| Crystal | Space group | System | Theory | Remark | Average electron effective mass [m0] |
|---|---|---|---|---|---|
| Sc₂VPO₈ | P2/c | 2 + 2 superlattice | OFR2 | - | 2.09 |
| Cs₂MnCdBr₆ (cesium manganese cadmium bromide) | P3̄m1 | 1 + 1 superlattice | r2SCAN | - | 0.53 |
| LaYZn₂As₂O₂ | P4mm | 1 + 1 superlattice | r²SCAN+rVV10 | - | 0.24 |
| SrCaGe2O6 | Pmma | 2 + 2 superlattice | r2SCAN | - | 0.21 |
| ordered KTa₀.₅Nb₀.₅O₃ | R3m | 2 + 2 superlattice | r2SCAN | - | 0.60 |
| monoclinic fergusonite LuNbO₄ | - | - | PBEsol | doubtful | 1.52 |
| AgGa₂S₃Br | Cm | - | PBEsol | - | 0.22 |
| GeSeS | Pc | 1 + 1 superlattice | LDA | - | 0.72 |